First-principles data

compound & space group & method & remark & ω$_{max}$(Γ) [1/cm] \\
\hline
In4PSb3 & R3m & PET-OMAD-S (machine-learned potential) & without LO-TO splitting & 294 \\
Zn$_{5}$CdTe$_{6}$ & #25 & DFT (PBEsol) & without LO-TO splitting & 191 \\